First-principles data

formula & space group & functional & result \\
\hline
MnNi$_2$Al$_4$ & R$\bar{3}$m & DFT (LDA) & electronic DOS in a window of about ±0.2 eV centered on the Fermi energy 0.682 states/eV per atom; spin polarisation of the electronic states near the Fermi level -66.30 %; max. atomic spin moment m$_s$ 1.635 μ_B \\
Ce$_2$FeNiN & P4/mmm & PBEsol+SOC & electronic DOS in a window of about ±0.2 eV centered on the Fermi energy 2.128 states/eV per atom \\